DFT results

Hf2TiN3 [C2/m, #12], +2.4% strain applied along the [001] axis by PET-OMAD-S (machine-learned potential) => total energy per atom referenced to zero strain 6.617 meV per atom, axial stress under uniaxial loading (tensile positive) 8.026 GPa
cubic BaTiO3 [Pm-3m] by r2SCAN+rVV10 => formation energy -3.5 eV atom⁻¹ [experiment: BaTiO3 (P4mm): formation enthalpy -394.8 kcal/mol]
MgCd2ZnSe4 [Cm, #8] by MACE-MPA-0+D3(BJ) (machine-learned potential) => VRH shear modulus G 15.03 GPa, modulus of elasticity (Hill average) 40.90 GPa
NiZnInSb [P3m1, #156], (0001) biaxial strain, ε_∥ = +1.5%, ε_⊥ = 0 by PBEsol => DOS within ~0.2 eV of E_F 0.409 states/eV per atom, Fermi velocity averaged over the Fermi surface 7.451 10⁵ m/s, total energy per atom referenced to zero strain 5.354 meV per atom, average in-plane stress (σ_xx + σ_yy)/2 (tensile > 0) 2.757 GPa